Calculated properties

Compound; Space group; Functional; Result
Ba3InRuIrO9; P63mc; r2SCAN; "average QTAIM charge of Ba 1.61 e; average QTAIM charge of In 2.03 e; average QTAIM charge of Ru 1.96 e; average QTAIM charge of Ir 1.75 e; average QTAIM charge of O -1.18 e"
Ca2GdTaO6; Pc; r2SCAN; "effective electron mass in the b direction 4.4 mₑ; mn* at 19° to the bc-plane normal 4.6 mₑ; conduction-band effective mass at 19° from the c axis 11 mₑ"
cubic Pd7Li; Fm-3m, no. 225; r2SCAN; "4d orbital population per Pd atom (occupied states) 9.3; band center ε_4d − EF of occupied Pd states -2.59 eV"
FeIn2O4; I41/amd; r2SCAN+U; "electron effective mass mn* (density of states) 0.26 mₑ; effective conduction band density of states (300 K) 3.3e+18 cm^-3; energy difference from the first conduction band to the next with the same spin 2.57 eV; hole effective mass mh* 4.7 mₑ; effective hole mass for density of states calculations 4.1 mₑ; effective valence band density of states (300 K) 2.1e+20 cm^-3"
Sr2Rh5Ga4; Fmmm; r2SCAN; "σ_abs/V for a small spherical nanoparticle in water at λ = 400–700 nm 23 μm²/μm³; σ_abs/V for a small spherical nanoparticle in water at λ = 700–1350 nm 5.1 μm²/μm³"
Sr3Zn4Ge4; Immm; r2SCAN; "bare plasma frequency ωpl 2.11 eV; √⟨v_F²⟩ 4.26 ×10⁵ m/s; λ × ρ0 54.6 ×10⁻¹⁶ Ω m²; minimum plasma energy ħω_p 1.16 eV; maximum Drude plasma frequency 2.96 eV; ρ × λ (best axis) 30.5 ×10⁻¹⁶ Ω m²"
Ca3Si2P4; P21/c; r2SCAN; B0 62 GPa
tetragonal VCuAgO4; I-4, no. 82; r2SCAN; "electron effective mass mn* (density of states) 1.9 mₑ; effective conduction band density of states (300 K) 6.5e+19 cm^-3; energy difference from the first conduction band to the next with the same spin 1.71 eV; hole effective mass mh* 3.5 mₑ; effective hole mass for density of states calculations 7.0 mₑ; effective valence band density of states (300 K) 4.6e+20 cm^-3"
cubic Nb3CrBa4O12; Im-3m, no. 229; r2SCAN+U; "d ln M/d ln V 0.46; bulk modulus (K) 175 GPa"
tetragonal ZnEuAsF; P4/nmm, no. 129; HSE06; calculated VBM–CBM gap 1.34 eV
orthorhombic In5Cu2Ba; Immm, no. 71; r2SCAN; "real part of the dielectric constant at a wavelength of 633 nm -15; imaginary relative permittivity (2nk) at 633 nm 29"
YF3; P63/mmc; r2SCAN; "mean Y Bader volume 11.5 Å³; mean F Bader volume 11.5 Å³"